DFT results

NH₃* dissociating to NH₂* + H* on Ru(10-15) at 2.4 Me-amd/nm², 1.69 nm² cell, Me-amd: N,N'-dimethylacetamidinate / RPBE//rev-vdW-DF2 (remark: any barrier to entering the layer is left out) / apparent activation energy relative to the gas-phase reactant 1.14 eV
dissociation of adsorbed (CH₃)₂NNH₂ into adsorbed CH₃N(CH₂)NH₂ and H on CH₂CHCH₂-precovered Mo(110) (2.7 CH₂CHCH₂ per nm²), supercell area of 1.12 nm² / r2SCAN+rVV10//rev-vdW-DF2 (remark: the same calculation in rev-vdW-DF2 missed its lab check on clean surfaces' barriers; any barrier to entering the layer is left out) / apparent activation energy relative to the gas-phase reactant -0.71 eV